Task: estimate the DFT (r2SCAN) result for Sc₂Rh₄GaGe (space group #123).
Answer: wavelength (dip in reflectance) 470 nm and reflectance (dip in reflectance) 38 %

Q: What does DFT (r2SCAN) give for ScMgPd4Ga2 (space group P4/mmm)?
A: The wavelength (dip in reflectance) is 440 nm and the reflectance (dip in reflectance) is 38 %.

Task: estimate the DFT (r2SCAN) result for HfTaCAs (space group #187).
Answer: wavelength (dip in reflectance) 450 nm and reflectance (dip in reflectance) 40 %

Task: estimate the DFT (r2SCAN) result for Y2CuZn16 (space group R3m).
Answer: wavelength (dip in reflectance) 560 nm and reflectance (dip in reflectance) 55 %

Q: What does DFT (r2SCAN) give for Y₂IrZn (space group #225)?
A: The wavelength (dip in reflectance) is 610 nm and the reflectance (dip in reflectance) is 29 %.

Task: estimate the DFT (r2SCAN) result for ZrTi₃N (space group #221).
Answer: wavelength (dip in reflectance) 740 nm and reflectance (dip in reflectance) 53 %

Q: What does r2SCAN+rVV10 give for Rb3Pb2CeS6 (space group C2/m)?
A: The wavelength (dip in reflectance) is 510 nm and the reflectance (dip in reflectance) is 15 %.

Q: What does r2SCAN+rVV10 give for Y₈SiBi₃Te₄ (space group #166)?
A: The wavelength (dip in reflectance) is 440 nm and the reflectance (dip in reflectance) is 31 %.

Task: estimate the DFT (r2SCAN) result for Sc₄Ni₂Rh (space group #166).
Answer: wavelength (dip in reflectance) 400 nm and reflectance (dip in reflectance) 38 %

Q: What does DFT (r2SCAN) give for Pt₃Se₂ (space group #155)?
A: The wavelength (dip in reflectance) is 550 nm and the reflectance (dip in reflectance) is 53 %.

Q: What does DFT (r2SCAN) give for Ti₆VRh₅ (space group #65)?
A: The wavelength (dip in reflectance) is 440 nm and the reflectance (dip in reflectance) is 44 %.

Q: What does DFT (r2SCAN) give for BaAu₆Ge₃ (space group #146)?
A: The wavelength (dip in reflectance) is 700 nm and the reflectance (dip in reflectance) is 55 %.

Task: estimate the DFT (r2SCAN) result for Cu2GeSiAs4 (space group I-4).
Answer: wavelength (dip in reflectance) 650 nm and reflectance (dip in reflectance) 23 %

Task: estimate the DFT (r2SCAN) result for Zr4Sb3 (space group I-43d).
Answer: wavelength (dip in reflectance) 460 nm and reflectance (dip in reflectance) 38 %

Task: estimate the DFT (r2SCAN) result for Ba4Rh3C5 (space group C2/m).
Answer: wavelength (dip in reflectance) 720 nm and reflectance (dip in reflectance) 29 %

Q: What does DFT (r2SCAN) give for YCo₂GeSi (space group #107)?
A: The wavelength (dip in reflectance) is 550 nm and the reflectance (dip in reflectance) is 38 %.

Task: estimate the DFT (r2SCAN) result for Ca₂CoZnN (space group #123).
Answer: wavelength (dip in reflectance) 440 nm and reflectance (dip in reflectance) 40 %

Task: estimate the DFT (r2SCAN) result for SrZnGe3 (space group I4mm).
Answer: wavelength (dip in reflectance) 600 nm and reflectance (dip in reflectance) 51 %

Task: estimate the DFT (r2SCAN) result for CaCuAu (space group #187).
Answer: wavelength (dip in reflectance) 500 nm and reflectance (dip in reflectance) 45 %

Task: estimate the DFT (r2SCAN) result for Hf₂CuAs₃ (space group #115).
Answer: wavelength (dip in reflectance) 410 nm and reflectance (dip in reflectance) 36 %

Task: estimate the DFT (r2SCAN) result for Fe₅Co₂ (space group #139).
Answer: wavelength (dip in reflectance) 420 nm and reflectance (dip in reflectance) 50 %

Task: estimate the DFT (r2SCAN) result for YSc₃C₂Se₂ (space group #156).
Answer: wavelength (dip in reflectance) 410 nm and reflectance (dip in reflectance) 28 %

Q: What does DFT (r2SCAN) give for LiPuN₂ (space group #141)?
A: The wavelength (dip in reflectance) is 640 nm and the reflectance (dip in reflectance) is 25 %.

Q: What does DFT (r2SCAN) give for Ti₂CoPd (space group #123)?
A: The wavelength (dip in reflectance) is 610 nm and the reflectance (dip in reflectance) is 38 %.

Task: estimate the DFT (r2SCAN) result for La₅CuGa₄ (space group #123).
Answer: wavelength (dip in reflectance) 610 nm and reflectance (dip in reflectance) 61 %

Q: What does DFT (r2SCAN) give for MgGa₂Al₆ (space group #12)?
A: The wavelength (dip in reflectance) is 720 nm and the reflectance (dip in reflectance) is 85 %.

Q: What does r2SCAN+rVV10 give for RhBi4 (space group P4/nbm)?
A: The wavelength (dip in reflectance) is 520 nm and the reflectance (dip in reflectance) is 57 %.

Q: What does DFT (r2SCAN) give for BaMgPt₂In (space group #119)?
A: The wavelength (dip in reflectance) is 520 nm and the reflectance (dip in reflectance) is 40 %.

Task: estimate the DFT (r2SCAN) result for LuPdSn (space group P-62m).
Answer: wavelength (dip in reflectance) 470 nm and reflectance (dip in reflectance) 41 %

Task: estimate the DFT (r2SCAN) result for TiNiAs₂ (space group #62).
Answer: wavelength (dip in reflectance) 500 nm and reflectance (dip in reflectance) 46 %

Q: What does DFT (r2SCAN) give for HfZrNi₄In₂ (space group #187)?
A: The wavelength (dip in reflectance) is 620 nm and the reflectance (dip in reflectance) is 38 %.

Task: estimate the DFT (r2SCAN) result for BaPd₂Au₃ (space group #191).
Answer: wavelength (dip in reflectance) 570 nm and reflectance (dip in reflectance) 46 %